Simulation summary

Mn2 Se1 Te1, sheet | DFT-HSE06 (remark: doubtful: this k-mesh is coarse for a metal) | E$_{vac}$ − E$_{F}$ 4.73 eV
NbWTe4, sheet | DFT-r2SCAN | E$_{vac}$ − E$_{F}$ 5.03 eV